When a N dopant on a C site (next to 1 Si) in HfSiC2 in #156 (on 1 of 16 sublattice sites) is calculated with PBE0, the calculated widest gap near the Fermi level is 1.257 eV, the calculated gap between filled and empty levels is 0.773 eV, the net spin moment of the cell is 1 μB and the largest spin moment on one atom is 0.108 μB.

When Bi substituting for Te (3-fold site) in a sheet of Sb2Te3 (1 in 21) is calculated with DFT (r2SCAN), the calculated widest gap near the Fermi level is 0.841 eV and the calculated gap between filled and empty levels is 0.000 eV.

We ran DFT (r2SCAN) on a Sr dopant on an Y site in LaYTa2O8 in #5 (on 1 of 4 sublattice sites) and found that its calculated widest gap near the Fermi level is 4.668 eV and its calculated gap between filled and empty levels is 0.000 eV.

When yttrium orthoaluminate in #167 is calculated with DFT (r2SCAN), the calculated widest gap near the Fermi level is 5.662 eV and the calculated gap between filled and empty levels is 5.662 eV.

When a neutral vacancy on the Zn sublattice in Mg2ZnO3 in #11 (24-atom host supercell) is calculated with HSE03, the calculated widest gap near the Fermi level is 4.293 eV, the calculated gap between filled and empty levels is 0.000 eV, the net spin moment of the cell is 2 μB and the largest spin moment on one atom is 0.308 μB.

When MgZn5O6 in #156 is calculated with r²SCAN+D3(BJ), the calculated widest gap near the Fermi level is 1.488 eV and the calculated gap between filled and empty levels is 1.488 eV.

When Te substituting for Cl in Cs2AgYCl6 in I4/mmm (1 in 18) is calculated with DFT (PBE), the calculated widest gap near the Fermi level is 2.267 eV and the calculated gap between filled and empty levels is 0.429 eV.

We ran mBJ on Sn2GeSiO8 in #6 and found that its calculated widest gap near the Fermi level is 3.120 eV and its calculated gap between filled and empty levels is 3.120 eV.

When Mg4AlNbO8 in I-4 is calculated with DFT (PBE), the calculated widest gap near the Fermi level is 3.552 eV and the calculated gap between filled and empty levels is 3.552 eV.

Experiment gives Rh2O3 (R-3c) an optical gap of 1.22 eV (Rh2O3-I, corundum, indirect, weak transition near 830 nm, reflectance). When corundum-type rhodium sesquioxide is calculated with vdW-DF-cx, the calculated widest gap near the Fermi level is 0.644 eV and the calculated gap between filled and empty levels is 0.644 eV.

We ran DFT (PBEsol) on an As dopant on a S site in a sheet of tin(IV) sulfide (on 1 of 24 sublattice sites) and found that its calculated widest gap near the Fermi level is 1.029 eV and its calculated gap between filled and empty levels is 0.000 eV.

When a neutral Mg vacancy in Sc2MgO4 in Fd-3m (28-atom cell) is calculated with DFT (PBE), the calculated widest gap near the Fermi level is 3.593 eV and the calculated gap between filled and empty levels is 0.000 eV.